First-principles data

crystal	symmetry	case	theory	work function [eV]
InZn2La2	P4/mbm	(100) face, 10.8 Å thick	r²SCAN+SOC	2.76
HfCu2Ba2S5	C2/m	(010) face, 5.8 Å thick	GGA-PBEsol	4.02